DFT results

- gaseous Mn(allyl)2⁻, anion of: bis(allyl)manganese: ωB97M-V//ωB97X-D3(BJ) (remark: a ground state's spin is unsure) ground-state spin multiplicity 5
- the gas-phase reaction TaF5(py) → TaF5 + pyridine, py: pyridine: a collision-limit estimate on r2SCAN-D4//PBE0-D3(BJ) (remark: not checked against measurements) log10 of an upper bound on the high-pressure rate constant in s⁻¹ (200 °C) 3.6, log10 of an upper bound on the high-pressure rate constant in s⁻¹ (300 °C) 6.2, log10 of an upper bound on the high-pressure rate constant in s⁻¹ (400 °C) 7.9